compound & space group & case & method & remark & formation energy per atom [eV atom⁻¹] \\
\hline
monoclinic Ag2 Bi3 Na1 S8 Zr1 & C2/m, No. 12 & - & WC & doubtful: it includes the strain energy of another functional's geometry & -0.65 \\
orthorhombic Ca1 Mg1 O8 Ti4 & Amm2, No. 38 & - & HSE & - & -2.98 \\
LaYMn2Al6 & Fm-3m & - & WC & - & -0.30 \\
monoclinic Bi3 In1 S6 & P2_1/m, No. 11 & - & MACE-MPA-0+D3(BJ) (machine-learned potential) & - & -0.53 \\
orthorhombic As1 B1 Ga2 In3 Sb5 & Pmm2, No. 25 & - & PET-OMAD-S (machine-learned potential) & - & 0.05 \\
Nb2Ru & I4/mmm & - & MACE-MPA-0 (machine-learned potential) & - & -0.17 \\
orthorhombic Fe3 Mn2 Ni7 & F222, No. 22 & - & MACE-MPA-0 (machine-learned potential) & - & -0.03 \\
orthorhombic Al2 Fe3 & Fdd2, No. 43 & - & r²SCAN & doubtful: it includes the strain energy of another functional's geometry & -0.15 \\
monoclinic Cu1 Ge2 Hg2 Na3 S8 & C2, No. 5 & - & PET-MAD-S 1.6 (machine-learned potential) & - & -0.67 \\
TiVC & R3m & - & r²SCAN & - & -0.62 \\
Mg2CdY3Cu3 & Amm2 & - & LAK & doubtful: it includes the strain energy of another functional's geometry & -0.23 \\
orthorhombic perovskite SrNbO3 & - & - & SevenNet-0 (machine-learned potential) & - & -2.80 \\
orthorhombic Ge2 La1 Pd1 & Cmcm, No. 63 & - & r2SCAN+D3(BJ) & - & -0.90 \\
Ag2CdGeSe3Te & Cm & - & PET-OMAD-S (machine-learned potential) & - & -0.21 \\
rhombohedral Au4 Zn1 & R-3m, No. 166 & - & PET-OMat-S (machine-learned potential) & - & -0.08 \\
monoclinic Se8 Sn1 Ti2 Zr1 & C2/m, No. 12 & 2D sheet, 1 layer & r²SCAN & doubtful: it includes the strain energy of another functional's geometry & -1.08 \\
rhombohedral Ca1 I1 Te1 Tl1 & R3m, No. 160 & 2D sheet, 1 layer & HSE & doubtful: it includes the strain energy of another functional's geometry & -1.26 \\
monoclinic Cd1 Cl6 V2 & C2/m, No. 12 & - & HSE & not the ground state; doubtful: it includes the strain energy of another functional's geometry & -1.66 \\
La5NO2Se4 & C2/m & - & BEEF-vdW & doubtful: it includes the strain energy of another functional's geometry & -2.46 \\
tetragonal As2 Fe4 Sc1 & P4_2/mnm, No. 136 & - & DFT-LDA & doubtful: it includes the strain energy of another functional's geometry & -0.47 \\
Ti2NbCN2 & I4mm & - & r2SCAN+SOC & - & -1.44 \\
orthorhombic Fe1 Ru3 Zn12 & Amm2, No. 38 & - & PET-OMat-S (machine-learned potential) & - & -0.10 \\
Ga6Al4P8SbAs & Pm & - & PET-OMat-S (machine-learned potential) & - & -0.44 \\
orthorhombic O4 Pt1 Sn1 & Cmmm, No. 65 & - & r2SCAN+D3(BJ)-ATM & - & -1.25 \\
orthorhombic Bi2 Cs1 Pb2 Rb1 & Imm2, No. 44 & - & GGA-PBEsol & - & -0.29 \\
RbAu2AsS4 & I222 & - & PET-OMAD-S+D3(BJ) (machine-learned potential) & doubtful: it relaxed to a cell whose proportions differ from the given one's by over 8% & -0.36 \\
tetragonal As2 Cu2 Sr1 & P4/nmm, No. 129 & - & GGA-PBEsol & - & -0.56 \\
TiMoC & I41md & - & BEEF-vdW & doubtful: it includes the strain energy of another functional's geometry & -0.40 \\
Pb4Sn4Se2Te3S3 & Pm & - & r²SCAN & doubtful: it includes the strain energy of another functional's geometry & -0.43 \\
tetragonal Cs2 Se4 Tl1 V1 & I-42m, No. 121 & - & r2SCAN+D3(BJ) & - & -1.06 \\
tetragonal Be1 Br4 Cu2 & I-42m, No. 121 & - & PET-MAD-S 1.6 (machine-learned potential) & - & -0.79 \\
monoclinic I1 Rh1 Se1 & P2_1/m, No. 11 & 2D sheet, 1 layer & DFT-LDA & - & -0.47 \\